First-principles data

## AlInGa4N6 in Cmm2
r2SCAN meta-GGA results
remark: doubtful: it includes the strain energy of another functional's geometry
ΔH_mix relative to AlGa2N3 (Fmm2) and InGa2N3 (Fmm2): 17.87 meV/atom